r2SCAN predicts that CaAlSi2 [P-3m1, No. 164] has an absorption cross section per unit volume of a small sphere in water from 400 to 700 nm of 6.5 μm²/μm³ and an absorption cross section per unit volume of a small sphere in water from 700 to 1350 nm of 3.5 μm²/μm³.

r2SCAN gives Y2Ni5Zn12 [R-3m] an absorption cross section per unit volume of a small sphere in water from 400 to 700 nm of 20 μm²/μm³ and an absorption cross section per unit volume of a small sphere in water from 700 to 1350 nm of 4.2 μm²/μm³.

r2SCAN gives Sr3Pd2Sn3 [Cmcm, No. 63] an absorption cross section per unit volume of a small sphere in water from 400 to 700 nm of 25 μm²/μm³ and an absorption cross section per unit volume of a small sphere in water from 700 to 1350 nm of 8.4 μm²/μm³.

r2SCAN gives SrZrNi2As2 [P63/mmc] an absorption cross section per unit volume of a small sphere in water from 400 to 700 nm of 17 μm²/μm³ and an absorption cross section per unit volume of a small sphere in water from 700 to 1350 nm of 7.3 μm²/μm³.

r2SCAN+rVV10 predicts that CaRhBi3 [Amm2, No. 38] has an absorption cross section per unit volume of a small sphere in water from 400 to 700 nm of 18 μm²/μm³ and an absorption cross section per unit volume of a small sphere in water from 700 to 1350 nm of 4.5 μm²/μm³.

r2SCAN predicts that YV6Sn6 [P6/mmm, No. 191] has an absorption cross section per unit volume of a small sphere in water from 400 to 700 nm of 14 μm²/μm³ and an absorption cross section per unit volume of a small sphere in water from 700 to 1350 nm of 5.7 μm²/μm³.

r2SCAN gives Ca2MgPd3As4 [P-4m2, No. 115] an absorption cross section per unit volume of a small sphere in water from 400 to 700 nm of 22 μm²/μm³ and an absorption cross section per unit volume of a small sphere in water from 700 to 1350 nm of 8.8 μm²/μm³.

r2SCAN gives Ti2GaSi [Amm2, No. 38] an absorption cross section per unit volume of a small sphere in water from 400 to 700 nm of 15 μm²/μm³ and an absorption cross section per unit volume of a small sphere in water from 700 to 1350 nm of 5.3 μm²/μm³.